First-principles data

When H5InRb2 (space group No. 123) is calculated with r2SCAN meta-GGA, the average electron effective mass is 0.41 m_e.
We ran PBEsol+D3 on In2S3Te2 (space group No. 12) (remark: doubtful: it relaxed to a cell whose proportions differ from the given one's by over 8%) and found that its average electron effective mass is 0.11 m_e.
When Cd2O8Pb3 (space group No. 12) is calculated with r2SCAN meta-GGA, the average electron effective mass is 0.18 m_e.
When GaB4As3PSb (space group P1) (+2% biaxial strain in the (100) plane, other dimensions held) is calculated with r2SCAN meta-GGA (remark: doubtful), the average electron effective mass is 0.30 m_e.
When Sc2S3 (space group Fddd) (at 1.5 GPa) is calculated with r2SCAN meta-GGA (remark: doubtful), the average electron effective mass is 0.46 m_e.
We ran SCAN+rVV10 on MgO6SrTaY (space group No. 216) and found that its average electron effective mass is 0.88 m_e.
When KOTl (space group No. 12) (-1.2% uniaxial strain along [010]) is calculated with TASK, the average electron effective mass is 0.51 m_e.
When Y2Si2O7 (yttrium disilicate) (space group No. 227) is calculated with DFT (PBEsol), the average electron effective mass is 1.21 m_e.
When C5FeO5 (space group No. 15) (at 3 GPa) is calculated with HLE17, the average electron effective mass is 3.90 m_e.
When ordered Sn0.5Si1.5O3 (space group No. 146) (on the lattice of SnGe3O6) is calculated with rev-vdW-DF2 (remark: doubtful), the average electron effective mass is 1.72 m_e.
When VS2H (space group R3m) (+3% uniaxial strain along [1-100], other dimensions held) is calculated with r2SCAN meta-GGA (remark: doubtful), the average electron effective mass is 1.57 m_e.
We ran DFT (PBEsol) on a 2D sheet of ordered Sb2S0.5Se0.5Te2 (+2% uniaxial strain along a shortest lattice vector, other dimensions held) and found that its average electron effective mass is 0.10 m_e.